Simulation summary

Task: estimate the r2SCAN+rVV10 result for the reaction P=O + H2 → P(H)-OH of one molecule with one P=O bond in Si28B6P4O75 glass (a borophosphosilicate with Si, B and P in the atomic proportions 14:3:2) (lowest found in a search over such bonds) (remark: barely checked against measurements; the glass is a bond-switching model; probably about 0.2 eV too low, to judge by coupled cluster on molecules).
Answer: relative TS energy ΔE_TS (w.r.t. the gas-phase reactant and guest-free glass) 1.43 eV

Task: estimate the r2SCAN on r2SCAN+rVV10 geometries result for the reaction Si-C + H2S → Si-SH + H-C of one molecule with one Si-C bond in amorphous silicon oxycarbide with 9% C and no H (modelled as Si42C10O64) (at one 1.89 Å bond picked as typical, with the attacked Si bonded to 2 O and 2 C, and the leaving C to 4 Si at angles of 82°, 112° and 120° to the bond) (remark: barely checked against measurements; the glass is a bond-switching model; probably about 0.2 eV too low, to judge by coupled cluster on molecules).
Answer: relative TS energy ΔE_TS (w.r.t. the gas-phase reactant and guest-free glass) 3.61 eV and E_TS − E(lowest state of the molecule beside the bond) 3.79 eV

Task: estimate the rev-vdW-DF2 on r2SCAN+rVV10 geometries result for the reaction P=O + H2 → P(H)-OH of one molecule with one P=O bond in PSG with a cation fraction P/(P + Si) of 1/9 (model Si32P4O74) (at one 1.46 Å bond picked for a low transition state, with the attacked P bonded to 4 O, and the double bond's O to 1 P) (remark: barely checked against measurements; the glass is a bond-switching model; other bonds change too; probably about 0.2 eV too low, to judge by coupled cluster on molecules; the highest of 2 saddles).
Answer: relative TS energy ΔE_TS (w.r.t. the gas-phase reactant and guest-free glass) 1.55 eV and E_TS − E(lowest state of the molecule beside the bond) 1.58 eV

Q: What does PBE0-D3(BJ) on r2SCAN+rVV10 geometries give for the reaction W-O + HCl → W-Cl + H-O of one molecule with one W-O bond in amorphous WO3 network (at one 1.81 Å bond picked as typical, with the attacked W bonded to 4 O, and the leaving O to 2 W at an angle of 124° to the bond) (remark: barely checked against measurements; a learned potential made the glass; its cells are open ones, with large voids; probably about 0.2 eV too low, to judge by coupled cluster on molecules; the search is unsure in glasses with a metal; the attacked bond doesn't fully break)?
A: The relative TS energy ΔE_TS (w.r.t. the gas-phase reactant and guest-free glass) is 0.54 eV and the E_TS − E(lowest state of the molecule beside the bond) is 1.08 eV.

Task: estimate the r2SCAN+rVV10 result for the reaction Si-OH + HBr → Si-Br + H2O of one molecule with one Si-OH bond in a-SiO2 (1 OH per 6 Si, Si36O75H6 supercell) (at one 1.61 Å bond picked as typical, with the attacked Si bonded to 4 O, and the leaving O to 1 H and 1 Si at an angle of 120° to the bond) (remark: barely checked against measurements; the glass is a bond-switching model; probably about 0.2 eV too low, to judge by coupled cluster on molecules; leaves out any barrier to the bond's final parting).
Answer: relative TS energy ΔE_TS (w.r.t. the gas-phase reactant and guest-free glass) 0.90 eV and E_TS − E(lowest state of the molecule beside the bond) 0.12 eV

Q: What does HSE06-D3(BJ)//r2SCAN+rVV10 with a ωB97M-V cluster correction give for the etch step (*O)SiF(CH3)2 + HF(g) + NH3(g) → *OH + NH3(g) + SiF2(CH3)2(g) (HF breaking the last Si-O back bond, with NH3 as the proton's relay) on α-cristobalite SiO2 cut along the (101) plane and hydroxylated to 4.9 Q³ Si–OH groups per nm² (1.63 nm² cell) (remark: r2SCAN+rVV10 missed its lab check on barriers; a barrierless path may exist; a higher saddle may lie on the way)?
A: The ΔE_TS vs. isolated reactants is -0.71 eV and the reverse barrier from the adsorbed products is 0.37 eV.

Q: What does r2SCAN+rVV10 give for the reaction Si-C + HBr → Si-Br + H-C of one molecule with one Si-C bond in amorphous hydrogenated silicon carbide (a-SiC:H) containing 42 at.% hydrogen (Si40C44H60 model) (at one 1.88 Å bond picked as typical, with the attacked Si bonded to 4 C, and the leaving C to 2 H and 2 Si at angles of 107°, 108° and 111° to the bond) (remark: barely checked against measurements; the glass is a bond-switching model; probably about 0.2 eV too low, to judge by coupled cluster on molecules; a higher saddle may lie on the way)?
A: The relative TS energy ΔE_TS (w.r.t. the gas-phase reactant and guest-free glass) is 2.03 eV and the E_TS − E(lowest state of the molecule beside the bond) is 2.33 eV.

Q: What does rev-vdW-DF2 on r2SCAN+rVV10 geometries give for the reaction In-O + H2S → In-SH + H-O of one molecule with one In-O bond in amorphous InGaZnO4 network (at one 2.19 Å bond picked as typical, with the attacked In bonded to 6 O, and the leaving O to 4 In at angles of 108°, 112° and 139° to the bond) (remark: barely checked against measurements; a learned potential made the glass; other bonds change too; probably about 0.2 eV too low, to judge by coupled cluster on molecules; the search is unsure in glasses with a metal; the attacked bond doesn't fully break)?
A: The relative TS energy ΔE_TS (w.r.t. the gas-phase reactant and guest-free glass) is 2.85 eV and the E_TS − E(lowest state of the molecule beside the bond) is 0.32 eV.